[r²SCAN] dipotassium diselenide (space group P6_3/mmc, no. 194): crystallographic density Dx = 2.875 g cm⁻³, mean nearest-neighbour (NN) spacing = 2.894 Å, lattice constant a = 5.259 Å, c-axis length = 11.39 Å, mean nearest-neighbour (NN) separation for selenium = 2.428 Å
[rev-vdW-DF2] ZnBi2Te (space group R3m, no. 160): lowest optical-branch frequency at the BZ center (negative for an imaginary mode) = 23.96 cm-1
[r²SCAN] LuScTi4Co6 (space group I4/mmm): density of states N(E) averaged over approximately EF ± 0.4 eV = 0.438 states/eV per atom, spin polarisation in the vicinity of the Fermi level = 63.08 %, max. atomic spin moment ms = 1.326 μ_B, E_mix (ref. ScTi2Co3 and LuTi2Co3, both P4/mmm) = -62.31 meV per atom
[DFT-LDA] Rh2CuAl (space group P4mm, no. 99): atomic volume = 12.7 A^3/atom